r²SCAN gives O3-RhNaO₂ a bulk modulus K of 135 GPa.
r2SCAN+rVV10 predicts that Zn₂HgMgTe₄ in I4̄2m, tetragonal has a bulk modulus K of 46 GPa.
r²SCAN predicts that Cs3AgO in P63/mmc has a bulk modulus K of 8 GPa.
r²SCAN predicts that IrNdPbLiO₆ in Pc, monoclinic has a bulk modulus K of 100 GPa.
r²SCAN gives BaNdV2O6 in P4/mmm a bulk modulus K of 194 GPa.
r²SCAN predicts that ZrMn₅O₈ in C222₁, orthorhombic has a bulk modulus K of 144 GPa.
PBEsol gives Cr₂La₃N₆ in I4/mmm, tetragonal a bulk modulus K of 177 GPa.
r²SCAN predicts that Sn₂Nb₂Zr₃Ge in Ima2, orthorhombic has a bulk modulus K of 137 GPa.
r²SCAN predicts that AlBe₂F₇ in R3̄, rhombohedral has a bulk modulus K of 29 GPa.
r²SCAN gives BeSe (beryllium selenide) in P6₃/mmc, hexagonal a bulk modulus K of 93 GPa. In experiments on BeSe (zincblende, F-43m), the bulk modulus is 92 GPa.
r2SCAN+U gives Li5Mn7O16 in Pnnm a bulk modulus K of 124 GPa.
r²SCAN gives SnNi₃ in I4/mmm, tetragonal a bulk modulus K of 186 GPa.
r2SCAN+U predicts that OsCuO₃ in C2/m, monoclinic has a bulk modulus K of 86 GPa.
r²SCAN predicts that ordered Ga₀.₈Al₀.₂As in R3m, rhombohedral has a bulk modulus K of 73 GPa.
r²SCAN predicts that Sc2SbAs in P63/mmc has a bulk modulus K of 81 GPa.
r2SCAN+rVV10 predicts that Sc7Zr2S11 in P-1 has a bulk modulus K of 95 GPa.